monoclinic LaTaO4 (space group P21/c) by r2SCAN -> formation energy from the elements -3.5 eV atom⁻¹
WIr7 (space group Fm-3m) by r2SCAN -> formation energy from the elements -0.1 eV atom⁻¹
AsRbS6 (space group P21/m, #11) by r²SCAN+rVV10 -> formation energy from the elements -0.4 eV atom⁻¹
Al2Ba2S5 (space group C2/c, #15) by HSE06 -> formation energy from the elements -1.8 eV atom⁻¹
CuIr7La16O48 (space group P-1, #2) by r2SCAN -> formation energy from the elements -2.4 eV atom⁻¹
GaTe (space group R3m) by HSE06+D3 -> formation energy from the elements -0.4 eV atom⁻¹; vs measured: GaTe (C2/m): formation enthalpy -78 kJ/mol (298 K, calorimetry)
Al2Hf3N6 (space group R-3m, #166) by r²SCAN+rVV10 -> formation energy from the elements -1.7 eV atom⁻¹
B4N4O2Ti (space group P-1, #2) by r2SCAN -> formation energy from the elements -1.9 eV atom⁻¹
AsNb4Se (space group Pmma, #51) by r²SCAN+rVV10 -> formation energy from the elements -0.6 eV atom⁻¹
Ga2O5Si (space group P21/m, #11) by HSE06 -> formation energy from the elements -2.3 eV atom⁻¹
Na8SrZnW2N8 (space group C2) by HSE06 -> formation energy from the elements -0.4 eV atom⁻¹
TaRu2Al2 (space group I4/mmm) by r2SCAN -> formation energy from the elements -0.6 eV atom⁻¹
Cd5Hg4S8Te2Zn (space group C2, #5) by r²SCAN+rVV10 -> formation energy from the elements -0.5 eV atom⁻¹
calcium azide (Ca(N3)2) (space group Fddd, #70) by r2SCAN -> formation energy from the elements -0.2 eV atom⁻¹; vs measured: formation enthalpy 3.5 kcal/mol (298 K)
Co6InSc12 (space group Im-3, #204) by r2SCAN -> formation energy from the elements -0.2 eV atom⁻¹
InPaO3 (space group R3m) by r²SCAN+rVV10 -> formation energy from the elements -2.9 eV atom⁻¹
Al4Nb2Y (space group I4/mmm, #139) by r2SCAN -> formation energy from the elements -0.5 eV atom⁻¹
molybdenum diphosphide (MoP2) (space group Pm, #6) by r2SCAN -> formation energy from the elements -0.4 eV atom⁻¹
GaAlN2 (space group F-43m) by r2SCAN -> formation energy from the elements -1.1 eV atom⁻¹
TiO2 (space group P21/c) by HSE06 -> formation energy from the elements -3.2 eV atom⁻¹; vs measured: TiO2 (phase not stated): formation enthalpy -944 kJ/mol (298 K)
BaPd4Ge12 (space group Im-3) by PBEsol -> formation energy from the elements -0.3 eV atom⁻¹
chalcopyrite silver aluminum sulfide (space group I-42d, #122) by r2SCAN -> formation energy from the elements -0.9 eV atom⁻¹
As3Ga2InTeZn (space group Pc, #7) by r²SCAN+rVV10 -> formation energy from the elements -0.4 eV atom⁻¹
Ta2O5 (space group C2/m) by r2SCAN -> formation energy from the elements -3.0 eV atom⁻¹; vs measured: Ta2O5 (β): formation enthalpy -489 kcal/mol (powder, 298.15 K, combustion bomb calorimetry)